DFT results

Within PBEsol, Ag5/H-Si(111), with one H on every top Si atom (unreacted with the surface) (remark: the same calculation in r2SCAN+rVV10 missed its lab check; the flat form isn't level) is found to have an energy of the heaped or upright form less the flat-lying form of 0.06 eV. Nb_2/ML-MoS2 (ML = monolayer) (unreacted with the surface) was studied in rev-vdW-DF2 (remark: the same calculation in r2SCAN+rVV10 missed its lab check; the heaped form may be barely stable, or a saddle), where its energy of the heaped or upright form less the flat-lying form equals 1.82 eV. Within HSE06+D3(BJ)//r2SCAN+rVV10, a 2-atom Mo cluster on monolayer WS2 (unreacted with the surface) (remark: the same calculation in r2SCAN+rVV10 missed its lab check) is found to have an energy of the heaped or upright form less the flat-lying form of 0.23 eV. Ru_3 cluster on α-cristobalite SiO2(101) with 4.9 single silanols per nm² (unreacted with the surface) was studied in PBEsol (remark: the same calculation in r2SCAN+rVV10 missed its lab check; may include a change of the surface itself; rests on an intact structure that is metastable against reacting with the surface; the flat form isn't level), where its energy of the heaped or upright form less the flat-lying form equals 0.10 eV. Within r2SCAN+rVV10, Ir_2 on clean W-terminated WC(0001) (unreacted with the surface) (remark: this method missed its lab check) is found to have an energy of the heaped or upright form less the flat-lying form of 4.45 eV. adsorbed Rh cluster of size n = 6 on W(110) (unreacted with the surface) was studied in r2SCAN+rVV10 (remark: this method missed its lab check), where its energy of the heaped or upright form less the flat-lying form equals 3.39 eV. Within r2SCAN+rVV10, a 5-atom molybdenum cluster on the bare (0001) face of β-Si3N4 (unreacted with the surface) (remark: this method missed its lab check; an atom lies within the surface; the surface is metastable, as it has a lower form; the flat form isn't level) is found to have an energy of the heaped or upright form less the flat-lying form of 0.79 eV. Within PBEsol, a 2-atom Ir cluster on bare α-Al2O3(0001) (unreacted with the surface) (remark: the same calculation in r2SCAN+rVV10 missed its lab check; the heaped form may be barely stable, or a saddle; the flat form isn't level) is found to have an energy of the heaped or upright form less the flat-lying form of 0.73 eV. Within PBEsol, a 5-atom Rh cluster on Ag(111) (unreacted with the surface) (remark: the same calculation in r2SCAN+rVV10 missed its lab check) is found to have an energy of the heaped or upright form less the flat-lying form of 0.28 eV. a 6-atom platinum nucleus on clean θ-TaN(0001) (Ta-terminated) (unreacted with the surface) was studied in PBEsol (remark: the same calculation in r2SCAN+rVV10 missed its lab check; a larger cell may hold a lower, longer shape), where its energy of the heaped or upright form less the flat-lying form equals 2.47 eV. Within HSE06+D3(BJ)//r2SCAN+rVV10, a cluster of 4 Ru atoms on pristine, unpassivated wurtzite ZnO(10-10) (unreacted with the surface) (remark: the same calculation in r2SCAN+rVV10 missed its lab check; the program warned about an electronic state; its magnetic state differs between methods) is found to have an energy of the heaped or upright form less the flat-lying form of -0.02 eV. Within PBEsol, Au_6 on clean Ti-terminated TiN(111) (unreacted with the surface) (remark: the same calculation in r2SCAN+rVV10 missed its lab check; a larger cell may hold a lower, longer shape; the slab's magnetism may be an artefact) is found to have an energy of the heaped or upright form less the flat-lying form of 1.32 eV. a 6-atom antimony nucleus on the clean monoclinic HfO2(-111) surface (unreacted with the surface) was studied in r2SCAN+rVV10 (remark: this method missed its lab check; a larger cell may hold a lower, longer shape; the flat form isn't level), where its energy of the heaped or upright form less the flat-lying form equals -0.94 eV. Within RPBE, adsorbed Rh cluster of size n = 3 on Cu(100) (unreacted with the surface) (remark: the same calculation in r2SCAN+rVV10 missed its lab check) is found to have an energy of the heaped or upright form less the flat-lying form of 1.52 eV. a 6-atom rhodium nucleus on the clean AlN(10-10) surface (unreacted with the surface) was studied in HSE06+D3(BJ)//r2SCAN+rVV10 (remark: the same calculation in r2SCAN+rVV10 missed its lab check; a larger cell may hold a lower, longer shape; the flat form isn't level), where its energy of the heaped or upright form less the flat-lying form equals 0.23 eV. a 6-atom Ir cluster on monolayer WSe2 (unreacted with the surface) was studied in rev-vdW-DF2 (remark: the same calculation in r2SCAN+rVV10 missed its lab check; the program warned about an electronic state), where its energy of the heaped or upright form less the flat-lying form equals -1.34 eV.